Simulation summary

formula; space group; case; functional; remark; result; experiment
VSSe; P6_3mc; -; PBE+D3(BJ); -; "electronic density of states near the Fermi level (within about 0.2 eV) 0.406 states/eV per atom; spin polarisation of the electronic states near the Fermi level -35.33 %; highest spin moment of any atom 0.736 μB"; -
Cs2SnI3Cl3; Fmm2; -; B3LYP; doubtful: it includes the strain energy of another functional's geometry; formation energy referenced to the Fm-3m phases of Cs2SnI6 and Cs2SnCl6 18.52 meV atom⁻¹; -
AlSb; P3m1; +1% biaxial strain in the (0001) plane; DFT (PBE); -; "calculated largest spacing between adjacent energy levels near the Fermi level 0.793 eV; calculated energy separation between the highest filled and lowest empty states 0.793 eV"; unstrained AlSb (F-43m): band gap 1.6 eV (300 K)
WMoSe3Te; P3m1; neutral point defect V_Se (site 1 of 3), 24-atom supercell, elemental reference states; PET-MAD-S 1.6 (machine-learned potential); doubtful: it includes the strain energy of another functional's geometry; defect formation energy 2.99 eV; -
NbP; I41md; (110) surface, 5.9 Å film; DFT (PBEsol); -; γ_surf 2.48 J m⁻²; -
Ba4TiNbSn2O12; I4/mmm; -; DFT (PBEsol); -; "ρ_calc 6.730 g/cm3; average nearest-neighbor distance ⟨d_NN⟩ 2.186 Å; lattice parameter a 5.809 Å; cell parameter along the c axis 16.37 Å; avg. distance from Ti to its 6 NNs 2.023 Å; avg. distance from Nb to its 6 NNs 2.020 Å"; -
zinc-blende HgSe; -; point defect Cl_Se, 1/16 substitution; DFT (PBEsol); -; calculated energy separation between the highest filled and lowest empty states 0.000 eV; -
In2AlP2Sb(100) surface; I4mm; thickness t = 3.7 Å; DFT (PBE); -; γ_surf 0.28 J m⁻²; -